Computed values

r2SCAN+U gives SrCo2(AsO4)2 (#2) a largest atomic moment of 2.58 μB, a magnetisation of 0.00 T and a lead of parallel spins over the best other order of -5 meV per magnetic atom. Boltzmann equation in r2SCAN+U predicts that zinc cobalt iron oxide (ZnCo3Fe8O16) (#115) (remark: without scattering by spins) has a ratio of the best direction's lattice thermal conductivity to the worst's at 300 K by the Boltzmann equation in r2SCAN+U of 1.06, a lattice thermal conductivity in its worst direction at 300 K by the Boltzmann equation in r2SCAN+U of 20.35 W/(m K) and a mean lattice thermal conductivity in r2SCAN+U at 300 K of 20.8 W/(m K). HISS gives Li2BeSiS4 (I-4) a calculated band gap by HISS of 4.66 eV and a calculated excess of the least direct gap over the band gap by HISS of 0.00 eV. DFT-r2SCAN predicts that the (001) surface of Ga2AlAs3 (I-4m2) has a surface energy of 1.0 J/m2. DFT-PBEsol gives cerium ruthenium silicide (CeRu2Si2) (#139) (remark: the magnetic order is undecided) a largest atomic moment of 0.26 μB, a magnetisation of 0.00 T, a size of the spin polarisation at Fermi level of 0.00 % and a lead of parallel spins over the best other order of -2 meV per magnetic atom. r2SCAN+U gives sodium nickel oxide (Na4NiO4) (#2) a volume of 13 Å³/atom. DFT-r2SCAN gives ordered Mg0.875Cd0.0625Zn0.0625O (#139) a lattice thermal conductivity along a at 300 K by the Boltzmann equation in r2SCAN of 16.03 W/(m K), a lattice thermal conductivity along b at 300 K by the Boltzmann equation in r2SCAN of 16.03 W/(m K), a lattice thermal conductivity along c at 300 K by the Boltzmann equation in r2SCAN of 16.10 W/(m K), a free path beyond which half of the heat is carried at 300 K by the Boltzmann equation in r2SCAN of 164.8 nm, a mean lattice thermal conductivity with one isotope of each element at 300 K by the Boltzmann equation in r2SCAN of 16.52 W/(m K) and a share of the heat-carrying phonons' scattering that is by four-phonon collisions at 300 K by the Boltzmann equation in r2SCAN of 6.7 %. DFT-r2SCAN gives LiSrGa4 intermetallic (#187) a bulk modulus of 49 GPa. DFT-r2SCAN gives cadmium aluminum oxide (CdAl4O7) (#15) a shear modulus of 50 GPa and a Young's modulus of 134 GPa. DFT-r2SCAN gives the (11-20) surface of SrGa2Sb2O7 (#155) a surface energy of 0.8 J/m2. r2SCAN0 predicts that LuAM (LuAM) has a formation energy of -3.7 eV/atom. DFT-r2SCAN predicts that the (010) surface of RbCO2N3 (#6) has a surface energy of 0.1 J/m2. MPB, on r2SCAN with the gap of HSE06 gives sodium gallium tungsten oxide (NaGaW2O8) (#13) a shortest wavelength at which a waveguide's dispersion is anomalous of 633 nm. G₀W₀@r2SCAN gives MgCd4Se5 (I-4) a calculated band gap by G0W0 to which the spectrum is moved of 2.25 eV and a calculated band gap by G0W0 of 2.25 eV. r2SCAN with the gap of HSE06, with independent particles gives YBiO3 (R3c) a film's extinction coefficient k at 532 nm of 0.00 and a film's refractive index n at 532 nm of 2.27. DFT-r2SCAN predicts that tricobalt phosphide (#82) has a largest atomic moment of 1.81 μB, a magnetisation of 1.03 T, a size of the spin polarisation at Fermi level of 51 % and a lead of parallel spins over the best other order of 49 meV per magnetic atom. DFT-r2SCAN predicts that scandium zirconium nitride (ScZr4N) (#15) has a formation energy of -0.7 eV/atom. PBEsol, with the gap widened to HSE06's predicts that β-Ga2Se3 (Cc) has an electronic permittivity with the gap widened to HSE06's of 6.8 and a static permittivity with the gap widened to HSE06's of 10.6. a calculation of effective masses (r2SCAN on HSE06+D3's structure, without spin-orbit coupling) gives GeIBr (#164) a mean hole mass of 1.40 mₑ, a hole mass in the lightest direction of 1.40 mₑ, a hole mass in the heaviest direction of 1.41 mₑ, a density-of-states mass of the holes of 6.82 mₑ, a holes' distance to the next band at their edge of 0.30 eV and a holes' least distance to the next band, among the states near their edge of 0.05 eV. Boltzmann equation in r2SCAN predicts that CuPt-ordered Ga0.5Al0.5As has a mean lattice thermal conductivity at 300 K by the Boltzmann equation in r2SCAN of 43.91 W/(m K), a lattice thermal conductivity in its worst direction at 300 K by the Boltzmann equation in r2SCAN of 39.22 W/(m K), a ratio of the best direction's lattice thermal conductivity to the worst's at 300 K by the Boltzmann equation in r2SCAN of 1.18, a mean width of the phonons, as a share of their frequency, at 300 K by the Boltzmann equation in r2SCAN of 0.31 % and a share of the lattice thermal conductivity that is tunnelling between modes at 300 K by the Boltzmann equation in r2SCAN of 0.15 %. Experimentally, Ga0.5Al0.5As (alloy, F-43m) has a thermal conductivity of 11 W/(m K) (alloy). DFT-HSE06 predicts that La4Bi2O9 (P1) has a formation energy of -2.7 eV/atom. r2SCAN, for the best-conducting or the mean polarisation predicts that Fe3GaSi2 (P6/mmm) (wavelength: 413, thickness: 10) (remark: above a zero of ε1 at 0.47 eV that is too damped to count) has an energy of the lowest plasmon for the best-conducting or the mean polarisation of 19.68 eV. Boltzmann equation in r2SCAN gives BaSi6N8 (#44) a share of the lattice thermal conductivity that is tunnelling between modes at 300 K by the Boltzmann equation in r2SCAN of 1.38 % and a mean width of the phonons, as a share of their frequency, at 300 K by the Boltzmann equation in r2SCAN of 0.50 %. r2SCAN+rVV10 gives yttrium copper germanide (YCu2Ge2) (#139) a formation energy of -0.6 eV/atom. DFT-r2SCAN predicts that MoGeAs (C2/m) has a density of 7.98 g/cm³, an energy above competing phases of 34 meV/atom, a cohesive energy of 4.31 eV/atom and a states at Fermi level of 0.25 per eV per atom. Boltzmann equation in PET-MAD, on a structure that the potential relaxed and DFT didn't, with Mg's mass set to 55.9 gives magnesium diphosphate (#14) (temperature: 300, mass of: Mg, mass: 55.9) a mean lattice thermal conductivity at 300 K by the Boltzmann equation in a learned potential, with one element's mass changed of 2.17 W/(m K), a lattice thermal conductivity in its best direction at 300 K by the Boltzmann equation in a learned potential, with one element's mass changed of 2.53 W/(m K), a lattice thermal conductivity in its worst direction at 300 K by the Boltzmann equation in a learned potential, with one element's mass changed of 1.73 W/(m K), a ratio of the best direction's lattice thermal conductivity to the worst's at 300 K by the Boltzmann equation in a learned potential, with one element's mass changed of 1.46, a mean lattice thermal conductivity with one isotope of each element at 300 K by the Boltzmann equation in a learned potential, with one element's mass changed of 2.18 W/(m K) and a mean width of the phonons, as a share of their frequency, at 300 K by the Boltzmann equation in a learned potential, with one element's mass changed of 5.43 %. rev-vdW-DF2 predicts that calcium cadmium germanide (CaCdGe) (#189) has a density of 5.46 g/cm³, an energy above competing phases of -54 meV/atom and a states at Fermi level of 0.11 per eV per atom. DFT-r2SCAN predicts that K2MnCr2S6 (Cm) has a volume of 22 Å³/atom. Eliashberg theory (on r2SCAN's linear response, with PBEsol's spin-orbit correction) gives Y2NiGaSn5 intermetallic (#38) a Sommerfeld coefficient γ in r2SCAN, with any correction for spin-orbit coupling of 10.59 mJ/(mol K²), a superconducting temperature by anisotropic Eliashberg theory in r2SCAN, with any correction for spin-orbit coupling of 0.2 K, an electron-phonon coupling λ of 0.39, a superconducting temperature by isotropic Eliashberg theory of 0.2 K, a London penetration depth without defects of 57 nm and a coherence length without defects in r2SCAN, with any correction for spin-orbit coupling of 3320 nm. DFT-r2SCAN gives copper niobium oxide (Cu3Nb2O8) (#2) a magnetic moment of 0.0 μB/atom. r2SCAN+rVV10 predicts that lithium lanthanum selenide (LiLa3Se4) (#221) has a redness a* less yellowness b* of -9.3. a calculation of effective masses (r2SCAN on HSE06's structure, without spin-orbit coupling) gives tribarium tungstate (#225) a distance from the electrons' edge to the other spin's of 0.00 eV, an electrons' distance to the next band at their edge of 1.44 eV, a holes' least distance to the next band, among the states near their edge of 0.00 eV, a hole mass in the lightest direction of 3.40 mₑ, a hole mass in the heaviest direction of 3.40 mₑ and a distance from the holes' edge to the other spin's of 0.00 eV.